Simulation summary

Q: What does r2SCAN give for the (10-10) surface of AgAu5 (space group P-62m) (slab thickness = 17.2 Å)?
A: The DOS near E_F (about ±0.2 eV) is 0.275 states/eV per atom.

Task: estimate the MVS result for WMoY5S12 (space group C2) (remark: doubtful: a missing or small moment may come from starting with too little spin, or none).
Answer: net magnetic moment μ 0.05 Bohr magnetons per atom

Q: What does HISS+SOC give for the (100) surface of ZnRh2Ta (space group I4/mmm) (slab thickness = 6.1 Å)?
A: The calculated band gap is 0.00 eV.

Task: estimate the HSE06 result for Y2RbCsSe4 (space group P-6m2).
Answer: length of lattice vector a 4.231 angstrom, c-axis lattice parameter 16.29 angstrom, ρ_calc 4.681 g/cm³, mean nearest-neighbour (NN) spacing 3.048 angstrom and min. internuclear distance 2.894 angstrom

Task: estimate the MACE-MPA-0 (machine-learned potential) result for a neutral O interstitial in InAlP2 (space group Pmm2) (24-atom cell, from the pure elements).
Answer: formation energy E_f -2.26 eV

Task: estimate the r2SCAN result for a Li_Ag center (site 6 of 6) in CuAg2 (space group P3m1) (substituted fraction x = 1/24).
Answer: substitutional energy -0.45 eV

Task: estimate the HISS result for a neutral V_O center (4-fold site) in FeBaS2O8 (space group P-3) (36-atom supercell) (remark: doubtful).
Answer: calculated largest energy gap near the Fermi level 5.712 eV

Q: What does HSE06 give for the (100) surface of Y2S2Se (space group Immm) (slab thickness = 12.0 Å)?
A: The surface formation energy is 0.97 J/m².